{"compound": "hydroxylated monoclinic HfO2(001), with 7.6 bridging OH per nm², then modified (OH replaced by F: 5.7 per nm²)", "system": "recoil ejection of HfF from the surface, kick along the outward normal to the group HfF as a whole with ligands that it shared with its neighbours, which has 4 Hf-O, 1 Hf-F and 1 F-Hf bonds to the surface and whose Hf lies 1.16 Å below the highest atom, 1.06 nm² cell at 0 K, one trajectory after a recoil of 16.4 eV, the departing fragment being the kicked atoms with any ligands that hung on them, less any that have broken away", "method": "r2SCAN molecular dynamics", "remark": "may be off, as the trajectory didn't conserve energy well", "magnetic moment within the departing fragment's atomic spheres (at 13.3 fs) [μB]": 0.00, "magnetic moment within the departing fragment's atomic spheres (at 28.3 fs) [μB]": 0.00, "magnetic moment within the departing fragment's atomic spheres (at 43.3 fs) [μB]": 0.00, "magnetic moment within the departing fragment's atomic spheres (at 62.8 fs) [μB]": 0.00, "magnetic moment within the departing fragment's atomic spheres (at 85.3 fs) [μB]": 0.00, "magnetic moment within the departing fragment's atomic spheres (at 118.3 fs) [μB]": 0.00}
{"compound": "surface obtained by adding 6.7 Br atoms per nm² to bare Al(110)", "system": "recoil ejection of Al from the surface, kick along the outward normal to the Al atom, which has 7 Al-Al and 2 Al-Br bonds to the surface and lies 2.24 Å below the highest atom, 0.90 nm² cell at 0 K, one trajectory after a recoil of 9.541 eV, the departing fragment being the kicked atoms with any ligands that hung on them, less any that have broken away", "method": "r2SCAN molecular dynamics", "magnetic moment within the departing fragment's atomic spheres (at 239.16 fs) [μB]": 0.00, "magnetic moment within the departing fragment's atomic spheres (at 256.16 fs) [μB]": 0.12}